Simulation summary

According to PET-MAD-S 1.6 (machine-learned potential), orthorhombic PbCd4Se5 in Imm2, No. 44 has a formation energy of -0.68 eV per atom.
At the PBEsol level, tetragonal Ir3Co in I4/mmm, No. 139 (+1% uniaxial strain along [001]) shows a density of states within about 0.2 eV of the Fermi level of 1.210 states/eV per atom, a mean Fermi velocity of 4.272 10⁵ m/s, a spin polarisation near the Fermi level of 1.09 %, a largest spin moment on one atom of 0.990 μB, an orbital moment of the most magnetic element of 0.006 μB and an energy relative to the unstrained cell of 1.680 meV/atom.
According to r²SCAN, Sc3Hf2ZrRu3Ir3 in Imm2 (-0.75% biaxial strain in the (010) plane) has a density of states within about 0.4 eV of the Fermi level of 0.279 states/eV per atom, an energy relative to the unstrained cell of 1.979 meV/atom and a mean in-plane stress, positive in tension of -2.577 GPa.
At the r²SCAN level, In4AlP2As3 in R3m shows a hole mass (harmonic mean over directions) of 0.130 m_e.
At the r2SCAN+D3(BJ) level, trigonal YCuP2S6 in P-31c, No. 163 shows a density of 3.207 g/cm³, a mean distance to the nearest neighbour of 2.150 Å, a lattice constant a of 6.141 Å, a lattice constant c of 12.90 Å and a mean distance from the S site to its first shell of neighbours of 2.021 Å.
According to HSE06, La2ScLuO6 in Pm has a theoretical smallest direct gap of 5.079 eV.
According to rVV10, tetragonal CsTl2TaSe4 in I-42m, No. 121 has a mean electron effective mass of 1.19 electron masses.
According to PBEsol, triclinic AgGaClBr3 in P1, No. 1 has a formation energy of -0.84 eV per atom.
According to EAM (force field), hcp ruthenium metal in P63/mmc, No. 194 (+1.6% biaxial strain in the (0001) plane) has an energy relative to the unstrained cell of 5.405 meV/atom and a mean in-plane stress, positive in tension of 3.886 GPa.
According to PBEsol, wurtzite InAs in P63mc (+3% uniaxial strain along [0001]) has an energy relative to the unstrained cell of 7.029 meV/atom and a uniaxial stress, positive in tension of 2.832 GPa.
At the PBEsol level, monoclinic Ge2PbC2 in C2/m, No. 12 shows a volume of 15.5 Å³ per atom.
At the PBEsol level, hexagonal UIr3B2 in P6/mmm, No. 191 (+1% uniaxial strain along [0001]) shows a lowest optical phonon at the zone centre (negative if imaginary) of 73.17 cm⁻¹.
At the r²SCAN level, Ba4Pd in Fdd2 (on the lattice of Ba4Ni) shows a density of states within about 0.2 eV of the Fermi level of 0.813 states/eV per atom.
According to rVV10, C2N2S in Cmce has an onset of strong absorption (10 per μm) of 4.759 eV, a reflectance at 589 nm of 9.590 %, a refractive index at 589 nm of 1.897, an extinction coefficient at 589 nm of 0.000, a refractive index at 193 nm of 2.357 and an extinction coefficient at 193 nm of 1.687.
At the HSE06+D3 level, monoclinic C10H8N6 in P21/c, No. 14 shows a shortest distance from C to its first shell of neighbours of 1.076 Å and a longest distance from C to its first shell of neighbours of 1.445 Å.
At the PBEsol level, hexagonal Hf6CrSn2 in P-62m, No. 189 (+3.6% biaxial strain in the (10-10) plane) shows a reflectance at 589 nm of 51.41 %, a refractive index at 589 nm of 3.462, a refractive index at 193 nm of 1.697 and an extinction coefficient at 193 nm of 2.345.